Computed values

## Cu2ZnZrSe4 (I-42m)
SCAN results
average electron effective mass: 0.63 m_e

## ordered K$_{0.5}$Na$_{0.5}$I (R-3m)
RPBE results
average electron effective mass: 0.34 m_e

## Zr$_3$Ge$_3$N$_8$ (Imm2), uniaxial strain ε = +1% along [001]
DFT-PBE results
average electron effective mass: 0.26 m_e

## InGaO3 (R3c), +3% biaxial strain in the (0001) plane, other dimensions held
GLLB-SC results
average electron effective mass: 0.22 m_e

## GaBP$_2$ (R3m), +1.6% isotropic strain within the (0001) plane
WC results
average electron effective mass: 0.33 m_e

## TiO$_2$ (P3$_2$21), -1.2% isotropic strain within the (11-20) plane
DFT (r2SCAN) results
remark: doubtful
average electron effective mass: 1.32 m_e
experiment: unstrained TiO2 (anatase, I41/amd): electron mass 1 m_e (approximate)

## Hf$_2$ZrTiO$_8$ (I-42m), uniaxial strain ε = -0.8% along [100]
DFT-PBE results
remark: doubtful
average electron effective mass: 2.80 m_e

## Ga$_3$PAs$_2$ (P3m1), +1.5% [0001]/[1-100] shear strain
RPBE results
average electron effective mass: 0.05 m_e

## LiNbS$_3$ (R3c)
mBJ results
remark: doubtful: the result may have an error that comes from the set-up or the analysis
average electron effective mass: 0.67 m_e

## PbSrSn$_2$O$_6$ (P4/mmm)
DFT-PBEsol results
average electron effective mass: 0.23 m_e

## La$_3$NbO$_7$ (Cmcm), uniaxial strain ε = -3% along [100]
DFT-PBE results
remark: doubtful
average electron effective mass: 1.32 m_e

## Sr$_2$ZnN$_2$ (I4/mmm), +1% isotropic strain within the (100) plane
DFT (LDA) results
average electron effective mass: 0.33 m_e

## CsCaH$_3$ (Pm-3m), +1% isotropic strain within the (111) plane
r²SCAN+D4 results
average electron effective mass: 0.47 m_e

## BaPbZr2O6 (P4/mmm), -1.5% uniaxial strain along [110]
DFT-PBE results
average electron effective mass: 0.48 m_e

## TlPbBr$_3$ (Pm-3m)
DFT-PBEsol results
remark: doubtful
average electron effective mass: 0.18 m_e

## ordered MoS$_{1.5}$Se$_{0.5}$ (P-3m1), +3% [1-100]/[11-20] shear strain
GFN1-xTB (tight binding) results
average electron effective mass: 0.96 m_e

## RbAlO2 (Fd-3m), +1.5% biaxial strain in the (110) plane
DFT-PBE results
average electron effective mass: 0.39 m_e

## K$_3$Sb$_2$Cl$_9$ (P321)
DFT (r2SCAN) results
average electron effective mass: 0.97 m_e

## lanthanum scandium tantalum oxide (LaScTa2O8) (P2)
DFT-PBE results
remark: doubtful
average electron effective mass: 2.38 m_e

## InBN$_2$ (P3m1)
DFT-PBE results
average electron effective mass: 0.18 m_e

## Sn$_2$ScNbO$_6$ (P4/mmm)
DFT-PBE results
remark: doubtful
average electron effective mass: 0.45 m_e

## KLiNb2O6 (R3m), +1.6% biaxial strain in the (0001) plane
DFT-PBE results
average electron effective mass: 1.75 m_e

## SnSSe, 2D sheet, uniaxially strained in-plane by +2.25%, normal to a shortest lattice vector, remaining dimensions unchanged
MS2 results
average electron effective mass: 0.37 m_e

## Ag$_2$TaAsO$_6$ (R-3)
DFT-PBEsol results
average electron effective mass: 0.50 m_e